DFT (r2SCAN) run on TaWPd6 (space group No. 65) finished: average distance between W and its 12 nearest neighbours = 2.762 Å
DFT (r2SCAN) run on MnWPt10 (space group No. 12) (remark: not the ground state) finished: average distance between W and its 12 nearest neighbours = 2.748 Å, average distance between Mn and its 12 nearest neighbours = 2.765 Å
DFT (r2SCAN) run on Nb3MoW2Ru3Ni3 (space group No. 2) finished: average distance between W and its 12 nearest neighbours = 2.726 Å